First-principles data

- monoclinic HfO₂, Nb_Hf center, charge 0, spin 1/2, about C1 symmetry, nucleus: Nb with 7 O at 2.00 to 2.26 Å, part of the defect and with the most spin: DD-PBE0 on HSE06 geometries (remark: transition-metal guests' couplings missed their lab check; much of the isotropic part may be the PAW potential's error; the PAW potential put a test molecule's isotropic part far off; the orbital term is left out, and may be large) ⁹³Nb isotropic hyperfine coupling constant -241 MHz